DFT results

## orthorhombic yttrium zirconium sulfide YZr<sub>2</sub>S<sub>3</sub> (Immm)
r2SCAN results
computed band gap: 0.0 eV

## rhombohedral Zn<sub>4</sub>SeS<sub>3</sub> (R3m)
DD-r²SCANH with spin-orbit coupling results
computed band gap: 3.2 eV